Calculated properties

crystal & symmetry & system & functional & remark & result \\
\hline
amorphous Ga-Zn oxide (Ga:Zn = 1:1) & - & O atom (neighbours Ga at 1.84 Å (which has 4 O), Ga at 1.86 Å (3 O), Zn at 2.02 Å (4 O); 3.1 Å from the defect) at an O vacancy (charge +1; the missing O was bonded to 2 Ga and 1 Zn; nearest metals Ga at 1.7 Å, Ga at 2.9 Å, Zn at 3.0 Å, Ga at 3.0 Å and Ga at 3.7 Å) & r²SCAN & a learned potential made the glass; this form is never the stable one in HSE06 & s-like net spin within the atom's PAW radius 0.008 electrons; p component of the local spin magnetization in the PAW sphere 0.051 electrons \\
(101) face of alpha-cristobalite SiO2 carrying 4.9 hydroxyls per square nanometre as single silanols & - & C atom (in C6H17HfN2; bonded to 2 H, N and C; one of 2 alike) of the adsorbed product of the step O-Hf(NEtMe)3* + H2 → O-HfH(NEtMe)2* + HNEtMe (earlier: Hf(NEtMe)4 binds at O-H and loses NEtMe as HNEtMe), surface coverage 0.61 nm⁻² & PBEsol ΔSCF on r2SCAN+rVV10 geometries & not checked against measurements; the product may have lower forms & C 1s core-level shift with respect to C bound to 2 H, N and C in gaseous TEMAH -0.23 eV \\
Si vacancy near the heterointerface of Si0.5Ge0.5 coherently grown on Si(001) & - & 0.7 Å on the Si side of interface 1, site with 1 Ge and 3 Si bonded neighbours & HISS & one site in one model; the defect moves or rebonds away from this site; the same calculation in HSE06 missed its lab check & E_t − E_v (-1/-2), Si0.5Ge0.5 0.79 eV \\
GaN & P6_3mc & threading edge dislocation (TED), Burgers vector 1/3⟨11-20⟩, line along [0001], glide plane (1-100), core structure: 8 ring, dipole array with cores 18 Å apart & r²SCAN & not checked against measurements & most acute bond angle at the dislocation core 90 °; max. bond angle in the core region 129 °; min. ΔV_Voronoi/V_bulk at the core -8.3 %; max[(V_Voronoi − V_bulk)/V_bulk] over core atoms 15.6 % \\
NbAl3 (211) surface & I4/mmm & outer planes as cut: Al/Al/Al/Nb at depths of 0.0/0.4/0.8/1.3 Å, axes: 3.8 × 3.8 × 8.6 Å & RPBE//rev-vdW-DF2 & not checked against measurements & work function Φ 4.07 eV \\
otherwise H-covered Si(001)-2×1 & - & band of the antisymmetric Si-Cl stretch of Cl bonded to Si (one mode per cell) at the reacting site after the step SiCl2(g) → SiCl2* (at the two atoms of one dimer (bare Ge and bare Ge)), 2.4 nm² cell & PBEsol & not checked against measurements; the product may have lower forms & out-of-plane IR intensity per cell 0.0 km/mol \\
thermal Ru ALD on a Ru(0001) substrate with CpRuMe(CO)2 as the precursor and CH3CH2I followed by H2 as co-reactants & - & doses: 10 Pa for 2 s then 100 Pa for 10 s then 100 Pa for 10 s, with 5 s purges & a mean-field microkinetic model on rev-vdW-DF2 (worse than guessing on published processes) & this model missed its lab check; the model has no sink for the precursor's carbon, so any that stays limits growth; no growth of Ru, with solid C favoured; that may be false, as this functional puts deposition too far uphill; not yet steady & net growth per cycle (GPC) of Ru at 100 °C 0.00 atoms/nm² \\
wurtzite ZnO with Be replacing Zn at the 180° domain wall on (21-30) & - & stepped IDB* (a kink each 2½ cells), propagating through movement of those kinks, net defect charge 0, one defect in each 89 Å² of wall & LDA on r2SCAN+rVV10 geometries & not checked against measurements & defect–domain-wall binding energy (positive = attractive) 0.096 eV; absolute energy difference between the two domains 0.001 eV \\